TiIrAu [C2/m], Ni substituting for Ir, 1 in 12 by SOGGA (remark: doubtful: it includes the strain energy of another functional's geometry) → ΔE_sub 0.35 eV
cobalt distannide [I4/mcm, no. 140], Ta at the Sn position (Ta(Sn)), on 1 of 16 sublattice sites by MACE-MPA-0 (machine-learned potential) → ΔE_sub 0.47 eV
Zn₃Cd₅S₇Se [P3m1, no. 156], neutral Se on the S site (Se(S)) (site 7 of 7), vs. pure elements, 48 atoms/cell by MACE-MPA-0 (machine-learned potential) → defect formation energy 0.01 eV
HfRh6Ge3P [P-6m2], neutral Rh vacancy (11-fold site), 33-atom cell, from the pure elements by HSE (remark: doubtful: it includes the strain energy of another functional's geometry) → defect formation energy 1.88 eV